[GGA-PBEsol] wurtzite cadmium oxide(10-10) surface (space group P6_3mc), thickness t = 6.3 Å: theoretical smallest direct gap = 0.616 eV; vs lab value: bulk CdO (Fm-3m): smallest direct gap 2.2 eV
[GGA-PBEsol] Ga5P4Sb (space group Imm2): theoretical smallest direct gap = 0.491 eV
[r²SCAN] ScInN2, (11-20) film, about 7 Å thick, with Y for the outermost Sc: theoretical smallest direct gap = 1.534 eV
[HSE06@PBE] rutile GeO2 (space group P42/mnm), (110) surface, 15.9 Å film: theoretical smallest direct gap = 2.874 eV; vs lab value: bulk GeO2 (rutile, P42/mnm): band gap 4.6 eV